According to r²SCAN, ordered Na$_{1.5}$Li$_{0.5}$PuS$_{3}$ (space group C2/m) has a calculated minimum direct energy gap of 0.59 eV and a calculated E$_{g}$ (with SOC) of 0.48 eV.

At the r2SCAN + spin-orbit coupling level, TaK$_{2}$CsTe$_{4}$ (space group I$\bar{4}$2m) shows a spin-orbit splitting energy Δ$_{0}$ of the valence band of 0.42 eV, a magnitude of the valence-band spin splitting of 6 meV, an α (VB spin splitting) of 0.17 eV Å, an energy separation of the spin-split conduction bands of 3 meV and a conduction-band spin-splitting constant α of 0.10 eV Å.